Simulation summary

Within PBE, CaCO3 (Pnma) is found to have a longest center-to-vertex distance in the C coordination polyhedron of 1.303 Å. Ta2NbWO8 (Imm2) (+1.6% biaxial strain in the (001) plane, other dimensions held) was studied in r2SCAN, where its computed Eg equals 0.00 eV. Fe3Ni3C2 (C2) (-4.5% uniaxial strain along [001]) was studied in PBEsol, where its average volume per atom equals 9.5 A^3/atom. Within PBE, Hf1 O6 Ru1 Sr2 (#123) (-3% biaxial strain in the (110) plane) is found to have a unit-cell edge length a of 5.686 Å, a c lattice constant of 3.935 Å, a calculated density of 7.198 g/cm³, a nearest-neighbor distance averaged over all atoms of 2.131 Å, a shortest Ru–neighbor distance in the first coordination shell of 1.932 Å and a longest center-to-vertex distance in the Ru coordination polyhedron of 2.026 Å. O9 Pb3 Ti2 Zr1 (#99) (+0.8% uniaxial strain along [001]) was studied in PBE, where its direction-averaged hole mass mh (harmonic mean) equals 0.637 m_0, its strain energy equals 0.028 meV per atom and its uniaxial stress (+ tensile, − compressive) equals 0.141 GPa. zinc-blende SiC (+1.5% biaxial strain in the (110) plane) was studied in PET-OMAD-S (machine-learned potential), where its strain energy equals 7.476 meV per atom and its average in-plane normal stress (+ tensile, − compressive) equals 7.574 GPa. Gd1 La1 O6 V2 (#123) was studied in PBE (remark: not the ground state), where its calculated density equals 7.069 g/cm³, its nearest-neighbor distance averaged over all atoms equals 2.090 Å, its unit-cell edge length a equals 3.874 Å, its c lattice constant equals 7.733 Å and its average distance from the Gd site to its 12 nearest neighbors equals 2.728 Å. Within PBEsol, Ti2MoN3 (P-3m1) (at 4.5 GPa) is found to have a unit-cell edge length a of 2.941 Å, a c lattice constant of 7.463 Å, a calculated density of 6.940 g/cm³, a nearest-neighbor distance averaged over all atoms of 2.093 Å, a shortest Mo–neighbor distance in the first coordination shell of 2.151 Å and a longest center-to-vertex distance in the Mo coordination polyhedron of 2.151 Å.